trigonal ordered ZnS₀.₆₂₅Te₀.₃₇₅ (#156), zinc-site mercury (site 6 of 8), site fraction 1/32
functional: r²SCAN
ΔE_sub: 1.39 eV

K2InGaTe4 (I-4)
functional: MVS
harmonic mean of the directional hole effective masses: 0.606 m_e

rhombohedral Na₃SmBr₆ (#148), (112̄0) face, 3.7-Å-thick slab
functional: MS-B86bl
VBM depth below vacuum: 6.39 eV

tetragonal BaFe₂Se₄ (#87), (100) face, 11.5-Å-thick slab
functional: GGA-PBEsol
remark: doubtful
surface energy σ: 0.26 J m-2

cubic NbSi (#198), (001) face, 10.0-Å-thick slab
functional: r2SCAN+rVV10
electron work function: 4.05 eV

monoclinic Cd₂Hf₂Pt₃ (#8)
functional: HSE06
computed band gap: 0.00 eV

monoclinic ordered In₀.₁₂₅Ga₀.₈₇₅As (#6), gallium-site silicon (site 2 of 7), site fraction 1/14
functional: r²SCAN
a-axis lattice constant: 7.021 Å
length of lattice vector b: 4.061 Å
c: 13.43 Å
⟨d⟩ from the doped site to its 4 NNs: 2.434 Å
relative change in mean atomic volume: 0.644 %

IrRhPd (P-3m1), (10-10) surface, 9.4 Å film
functional: r2SCAN+SOC
electron work function: 5.07 eV